DFT results

Compound	System	Functional	Remark	⁶⁷Zn quadrupole coupling constant (C_Q) [MHz]
InGaZnO4 in a low-density amorphous state at 4.75 g/cm³	Zn atom (bonded to 4 O at 1.89 to 2.09 Å), defect-free quenched configuration #7	HSE06 on r2SCAN geometries	such values missed their lab check; a learned potential made the glass	24.8